Compound & Space group & Case & Method & Remark & Substitution energy [eV] \\
\hline
Ge$_{5}$Si & P31m, #157 & substitutional Al on the Si site (AlSi), on 1 of 6 sublattice sites & PET-MAD-S 1.6 (machine-learned potential) & - & 0.1 \\
YMnGeO$_{5}$ & P$\bar{1}$, #2 & substitutional Al on the Ge site (AlGe), on 1 of 4 sublattice sites & HSE & - & -2.2 \\
Ca$_{3}$Pt$_{2}$Rh$_{2}$Ge$_{4}$ & C2/m, #12 & substitutional Si on the Ge site (SiGe) (3-fold site), on 1 of 12 sublattice sites & HSE & - & -0.2 \\
pyroxene-type BiGaO$_{3}$ & - & substitutional Zn on the Bi site (ZnBi), on 1 of 8 sublattice sites & SevenNet-0 (machine-learned potential) & - & 0.7 \\
Mo3Al2C & P4132 & V substituting for Mo, 1 in 12 & r2SCAN+SOC & doubtful: it includes the strain energy of another functional's geometry & -0.7 \\
Ca$_{3}$Ta$_{3}$WN$_{8}$ & R$\bar{3}$m, #166 & substitutional C on the N site (CN) (6-fold site), on 1 of 16 sublattice sites & HSE & - & 2.0 \\
La$_{2}$Pd$_{3}$IrSn$_{4}$ & C222, #21 & substitutional Ni on the Pd site (NiPd) (4-fold site), on 1 of 9 sublattice sites & HSE & - & 0.9 \\
MgY2 & P4/mmm & Ca substituting for Y (13-fold site), 1 in 16 & r²SCAN & - & 0.3 \\
Ga8Se3S5 & P1 & As substituting for Se (site 1 of 3), 1 in 6 & r2SCAN+rVV10 & doubtful & 1.9 \\
BaY$_{2}$O$_{4}$ & Cmcm, #63 & substitutional Cl on the O site (ClO) (next to 2 Y), on 1 of 16 sublattice sites & HSE & - & 3.5 \\
K$_{2}$BaSnI$_{6}$ & R3, rhombohedral & substitutional Rb impurity at the K site (site 1 of 2), site fraction 1/6 & MACE-MPA-0 (machine-learned potential) & - & 0.0 \\
HfRuGe & Cc, #9 & substitutional As on the Ge site (AsGe) (next to 3 Hf and 6 Ru), on 1 of 12 sublattice sites & GGA-PBEsol & - & -0.1 \\